Formula & Case & Method & Remark & Result \\
\hline
non-crystalline In–Ga–Zn oxide with [In]:[Ga]:[Zn] = 1:1:2 & O atom (bonded to 1 In and 2 Zn; 1.67 Å from the defect) at interstitial H (charge -1; as a hydroxyl; nearest metals Zn at 2.4 Å, Zn at 2.5 Å, Zn at 2.6 Å, Zn at 2.7 Å and In at 2.8 Å) & r2SCAN & such values missed their lab check; a learned potential made the glass; it may ionize in a larger cell; metals trap two of the electrons, and in HSE06 such forms are almost never as stable as charge +1 & ¹⁷O quadrupole coupling C_Q (eQV_zz/h) 3.19 MHz; asymmetry parameter of the nuclear quadrupole interaction 0.61 \\
amorphous In-Ga-Zn oxide (In:Ga:Zn = 1:3:2) & O atom (bonded to 1 In and 2 Ga; 2.81 Å from the defect) at interstitial H (charge +1; as a hydroxyl; nearest metals Ga at 2.4 Å, In at 2.5 Å, In at 2.5 Å, Zn at 2.7 Å and Ga at 2.9 Å) & HSE06 on r²SCAN geometries & such values missed their lab check; a learned potential made the glass & ¹⁷O quadrupole coupling C_Q (eQV_zz/h) 3.56 MHz \\
non-crystalline In–Ga–Zn oxide with [In]:[Ga]:[Zn] = 1:4:1 & O atom (bonded to 1 In, 1 Ga and 2 Zn at 1.88 to 2.29 Å), quenched, defect-free, sample ID 3 & HSE06 on r²SCAN geometries & such values missed their lab check; a learned potential made the glass & ¹⁷O quadrupole coupling C_Q (eQV_zz/h) 2.73 MHz \\
non-crystalline In–Ga–Zn oxide with [In]:[Ga]:[Zn] = 2:1:2 & O atom (bonded to 1 In and 3 Zn; 3.05 Å from the defect) at an O vacancy holding one H (charge +1; as H on metal; the missing O was bonded to 2 Ga and 1 Zn; nearest metals Ga at 1.7 Å, Zn at 2.1 Å, Ga at 2.8 Å, Zn at 2.9 Å and In at 3.4 Å) & LAK on r²SCAN geometries & such values missed their lab check; a learned potential made the glass; includes a lasting rearrangement of the glass & ¹⁷O quadrupole coupling C_Q (eQV_zz/h) 1.58 MHz \\